Simulation summary

ordered CsYMg0.5Zn0.5Se3 (Amm2) was studied in HSE06 (remark: doubtful: it includes the strain energy of another functional's geometry), where its energy relative to the composition-weighted average of CsYZnSe3 and CsYMgSe3 in their Cmcm forms equals 0.276 meV atom⁻¹.